{"formula": "rhombohedral AlH₆Lu", "sg": "R3̄m", "case": "2 GPa", "xc": "GGA-PBEsol", "remark": "doubtful", "hole mass (harmonic mean over directions) [m_e]": 0.363}